- orthorhombic CuSeSrTe2Y (Cmcm, orthorhombic): HSE onset of strong absorption (10 per μm) 2.933 eV, reflectance at 589 nm 26.93 %, refractive index at 589 nm 3.151, extinction coefficient at 589 nm 0.130, refractive index at 193 nm 2.165, extinction coefficient at 193 nm 1.889
- monoclinic BeMg5S3Te3 (Cm, monoclinic): r²SCAN50 onset of strong absorption (10 per μm) 6.380 eV, reflectance at 589 nm 11.43 %, refractive index at 589 nm 2.022, extinction coefficient at 589 nm 0.000, refractive index at 193 nm 2.896, extinction coefficient at 193 nm 0.165
- orthorhombic-II HfO2: rMS-RPBEl onset of strong absorption (10 per μm) 5.389 eV, reflectance at 589 nm 16.93 %, refractive index at 589 nm 2.398, extinction coefficient at 589 nm 0.000, refractive index at 193 nm 3.316, extinction coefficient at 193 nm 0.874; vs experiment: HfO2 (phase not stated): refractive index 2.08 (at 600 nm, 298 K)
- monoclinic O8ScTa2Y (P2, monoclinic): mBJ onset of strong absorption (10 per μm) 5.643 eV, reflectance at 589 nm 11.67 %, refractive index at 589 nm 2.037, extinction coefficient at 589 nm 0.000, refractive index at 193 nm 2.815, extinction coefficient at 193 nm 0.991